Computed values

formula	space group	case	functional	density of states within about 0.4 eV of the Fermi level [states/eV per atom]
tetragonal Mo3Ta2	#139	neutral molybdenum monovacancy (14-fold site), periodic cell with 25 atoms	r2SCAN+D3(BJ)+SOC	0.678